Within LAK on r2SCAN geometries, an O atom (bonded to 4 In; 3.81 Å from the defect) at an O vacancy holding one H (charge -1; as H on metal; the missing O was bonded to 1 In and 2 Zn; nearest metals Zn at 1.9 Å, In at 2.4 Å, Zn at 2.8 Å, Ga at 3.2 Å and Ga at 3.4 Å) in amorphous InGaZnO4 of low density (5.24 g/cm³) (remark: such values missed their lab check; a learned potential made the glass; metals trap two of the electrons, and in HSE06 such forms are almost never as stable as charge +1; the sign means little, as η is near 1) is found to have a ¹⁷O C_Q of 2.30 MHz.